Computed values

Task: estimate the DFT-HSE06 result for Si substituting for Ga in rock-salt GaTe (Fm-3m) (1 in 27).
Answer: ΔE_sub 1.09 eV